First-principles data

YRh6Si4 (P-6m2), Fe substituting for Rh (Fe_{Rh}) (4-fold site), 1 in 18 by r2SCAN -> near-Fermi-level density of states (DOS, window half-width ≈ 0.4 eV) 0.390 states/eV per atom
CrSnO2 (P6_3/mmc), neutral Sn on the Cr site (Sn_{Cr}), 32-atom cell by LDA -> near-Fermi-level density of states (DOS, window half-width ≈ 0.4 eV) 0.151 states/eV per atom, spin polarization P close to the Fermi level 17.20 %, net spin magnetisation per cell 20.74 Bohr magnetons, largest on-site spin moment 3.052 Bohr magnetons
NbRh (P4/mmm) by AM05 -> near-Fermi-level density of states (DOS, window half-width ≈ 0.4 eV) 0.825 states/eV per atom
YNiZn11 (P-1), neutral Ni on the Zn site (Ni_{Zn}) (next to 1 Ni, 2 Y and 9 Zn), 26-atom cell by PBEsol -> near-Fermi-level density of states (DOS, window half-width ≈ 0.4 eV) 0.403 states/eV per atom
Y2RhCoC (P4/mmm), neutral Co vacancy defect (Vac_{Co}), 30-atom cell by MS1 -> near-Fermi-level density of states (DOS, window half-width ≈ 0.4 eV) 0.612 states/eV per atom
Sc7TaPt2Pd4Zn2 (Cm), middle pair by PBEsol -> near-Fermi-level density of states (DOS, window half-width ≈ 0.4 eV) 0.773 states/eV per atom
La2IrPt3Si4 (P-4m2), Ga substituting for Pt (Ga_{Pt}) (4-fold site), 1 in 12 by r2SCAN -> near-Fermi-level density of states (DOS, window half-width ≈ 0.4 eV) 0.440 states/eV per atom
TiNb2Mn3 (P4/mmm) by r2SCAN -> near-Fermi-level density of states (DOS, window half-width ≈ 0.4 eV) 0.564 states/eV per atom, spin polarization P close to the Fermi level -29.17 %
NiSi2 (I4/mmm), under -0.75% of biaxial strain in the (001) plane by PBEsol -> near-Fermi-level density of states (DOS, window half-width ≈ 0.4 eV) 0.288 states/eV per atom
KHg4BiAs2 (P4mm) by HSE06 -> near-Fermi-level density of states (DOS, window half-width ≈ 0.4 eV) 0.265 states/eV per atom
Nb3WMo2 (Cmmm), neutral Nb vacancy (next to 6 Mo and 2 Nb), 24-atom cell by HSE12 -> near-Fermi-level density of states (DOS, window half-width ≈ 0.4 eV) 0.631 states/eV per atom
ZrTiPd2Si4 (Pm) by PBEsol -> near-Fermi-level density of states (DOS, window half-width ≈ 0.4 eV) 0.451 states/eV per atom
Zr4CoPd (P4/mcc) by r2SCAN -> near-Fermi-level density of states (DOS, window half-width ≈ 0.4 eV) 1.057 states/eV per atom
Co4Pd3Ni3 (Cm) by PBEsol -> near-Fermi-level density of states (DOS, window half-width ≈ 0.4 eV) 1.148 states/eV per atom, spin polarization P close to the Fermi level -70.10 %, largest on-site spin moment 1.897 Bohr magnetons
Hf2PdGe2 (P4/mbm), Al substituting for Ge, 1 in 12 by r2SCAN+D3(BJ) -> near-Fermi-level density of states (DOS, window half-width ≈ 0.4 eV) 0.363 states/eV per atom
Sc6PtP2Se3 (P-1), neutral Pt on the P site (Pt_{P}), 36-atom cell by PBEsol -> near-Fermi-level density of states (DOS, window half-width ≈ 0.4 eV) 0.500 states/eV per atom